First-principles data

MgPd<sub>5</sub>Ag<sub>2</sub> (I4/mmm) / r2SCAN meta-GGA / absorption cross section per particle volume (C<sub>abs</sub>/V) for a small sphere immersed in water, 400 to 700 nm: 20 μm²/μm³ / absorption cross section per particle volume (C<sub>abs</sub>/V) for a small sphere immersed in water, 700 to 1350 nm: 4.3 μm²/μm³
EuPt2 (Fd-3m) / r2SCAN meta-GGA / absorption cross section per particle volume (C<sub>abs</sub>/V) for a small sphere immersed in water, 400 to 700 nm: 16 μm²/μm³ / absorption cross section per particle volume (C<sub>abs</sub>/V) for a small sphere immersed in water, 700 to 1350 nm: 5.4 μm²/μm³
Hf6GeBi2 (P-62m) / r2SCAN meta-GGA / absorption cross section per particle volume (C<sub>abs</sub>/V) for a small sphere immersed in water, 400 to 700 nm: 16 μm²/μm³ / absorption cross section per particle volume (C<sub>abs</sub>/V) for a small sphere immersed in water, 700 to 1350 nm: 3.7 μm²/μm³
MnCu3 (Pm-3m) / r2SCAN meta-GGA / absorption cross section per particle volume (C<sub>abs</sub>/V) for a small sphere immersed in water, 400 to 700 nm: 14 μm²/μm³ / absorption cross section per particle volume (C<sub>abs</sub>/V) for a small sphere immersed in water, 700 to 1350 nm: 6.0 μm²/μm³